DFT results

DFT-PBEsol predicts that a (010) slab of monoclinic GaAlAsP [Cm] (film 11.8 angstroms in thickness) has a surface formation energy of 0.84 J/m^2.